{"formula": "tetragonal RbMoPO5Cl(1 0 0)", "sg": "P4/nmm", "case": "6.5 Å film", "xc": "DFT-LDA", "ionization potential [eV]": 4.46}
{"formula": "KRhF6", "case": "film with its surfaces parallel to the (11-20) planes, about 8 Å thick, with Cl for the outermost F", "xc": "r2SCAN meta-GGA", "ionization potential [eV]": 7.10}
{"formula": "Al2BP2As", "sg": "P3m1", "case": "(11-20) surface, 9.2 Å film", "xc": "r2SCAN meta-GGA", "ionization potential [eV]": 5.33}
{"formula": "orthorhombic MgCd2SSe2(1 0 0)", "sg": "Imm2", "case": "12.6 Å film", "xc": "vdW-DF", "ionization potential [eV]": 6.03}
{"formula": "monoclinic MgGa2GeO6(1 1 0)", "sg": "C2/c", "case": "12.9 Å film", "xc": "HSE06 hybrid DFT", "ionization potential [eV]": 8.48}
{"formula": "CdHgZnTe3", "sg": "P3m1", "case": "(11-20) surface, 4.5 Å film", "xc": "r2SCAN meta-GGA", "ionization potential [eV]": 5.52}
{"formula": "monoclinic AuPS2", "sg": "Pm", "case": "2D form, 3 layers", "xc": "DFT-LDA", "remark": "doubtful", "ionization potential [eV]": 4.62}
{"formula": "SnTiO3", "sg": "P21/m", "case": "(010) surface, 7.5 Å film", "xc": "HSE06 hybrid DFT", "ionization potential [eV]": 6.44}